Computed values

| formula | case | method | remark | segregation energy relative to the film centre, negative if favourable [eV per Sm] |
|---|---|---|---|---|
| M-phase (P21/c) HfO<sub>2</sub> (-111) film with 6 layers of metal ions and vacuum on both sides | bare, doped with 2 Sm for Hf and 1 O vacancy per 44 Å² cell, dopants in the second cation layer | PBEsol on r2SCAN+rVV10 geometries | the same calculation in r2SCAN+rVV10 missed its lab check; includes a move of the O vacancy to the surface | -0.482 |